Calculated properties

compound  space group  functional  remark  formation enthalpy [eV atom⁻¹]
AsBa₃Br₃P₂Sr₃  Cm, #8  PBEsol+D3(BJ)  -  -1.9
Al₂BGa₂Sb₅  R3m, #160  optB88-vdW  doubtful: it includes the strain energy of another functional's geometry  0.0
CGe₃Pb₄  P3m1, #156  r2SCAN+rVV10  -  0.6
C₄MoTi₃  I4/mmm, #139  r2SCAN+SOC  -  -0.8